First-principles data

[r2SCAN+rVV10] dried amorphous SiO2, with strained, exposed Si and 1.4 free OH per nm², reaction MoCl5 → MoCl4* + Cl* at a full inhibitor layer of (dimethylamino)trimethylsilane (bound by SiMe3(NMe2) → SiC3H9* + C2H6N*; 0.7 per nm²), 1.45 nm² cell (remark: not checked against measurements; one patch of a glass that a learned potential made; the slab has a lower form): transition-state energy relative to the separated reactants = 0.10 eV, surface reaction barrier starting from the adsorbed state = 0.98 eV, ΔE_rxn (separated reactants → adsorbed products) = -1.32 eV
[r2SCAN + a Boltzmann size-effect model] Li₂PtGa [F4̄3m], J ⟂ [101̄] within the (111) surface plane, single crystal, Fuchs-Sondheimer-type diffuse surfaces with p = 0 (remark: not checked against measurements; its bulk resistivity comes from a calculation that missed its lab check): 295 K resistivity of a 5 nm-thick film = 16.0 uOhm cm, 295 K resistivity of a 10 nm-thick film = 12.3 uOhm cm, 295 K resistivity of a 20 nm-thick film = 10.4 uOhm cm